DFT results

With r2SCAN with half a core hole, we obtain for an O atom (of a hydroxyl; neighbours Zn at 1.97 Å (which has 4 O), In at 2.12 Å (4 O), In at 2.49 Å (6 O); H at 0.975 Å; 0.97 Å from the defect) at interstitial H (charge +1; as a hydroxyl; nearest metals Zn at 2.4 Å, In at 2.6 Å, In at 2.9 Å, In at 3.1 Å and Ga at 3.2 Å) in low-density non-crystalline InGaZnO₄ (mass density 5.24 g/cm³) (remark: such values missed their lab check; a learned potential made the glass) a defect-induced shift of the same atom's O K-edge onset of 2.70 eV and a ΔE_centroid (O K-edge XAS, relative to the same atom without the defect) of 1.28 eV.
Calculations on an added F atom (bonded to 1 Al at 1.76 Å and 1 In at 2.34 Å with an angle of 121°; 0.7 Å into the amorphous InGaZnO4 from the interface) at an O vacancy with added H and F (charge +2; 0.6 Å into the amorphous InGaZnO4 from the interface) in a stack of amorphous Al2O3 on amorphous InGaZnO4 with HSE06 ΔSCF (remark: atoms' shifts narrowly missed their lab check; one small model of the interface; includes a wider rearrangement of the stack; an unsure alignment) yield a F 1s core-electron binding energy (CEBE) relative to Ev of amorphous InGaZnO₄, after one-point calibration to experiment of 683.51 eV.